Within HISS, N replacing O near the interface of an amorphous HfO2 layer on amorphous InGa3Zn2O8 (a-InGa3Zn2O8 side, 6.4 Å from interface 1, local coordination 2 Ga + 1 In) (remark: one site in one model; shallow levels aren't counted) is found to have a q(EF = E_VBM), a-InGa3Zn2O8 of 1 e and a stable charge state at the CBM of amorphous InGa3Zn2O8 of -1 e.

Within r²SCAN, Cu replacing Ga near the interface of an amorphous Al2O3 layer on amorphous InGa3Zn2O8 (0.4 Å from interface 1 in a-InGa3Zn2O8, coordinated by 4 O) (remark: one site in one model; shallow levels aren't counted; includes a wider rearrangement of the stack; its depth differs with its charge) is found to have a q(EF = E_VBM), a-InGa3Zn2O8 of 3 e and a stable charge state at the CBM of amorphous InGa3Zn2O8 of -1 e.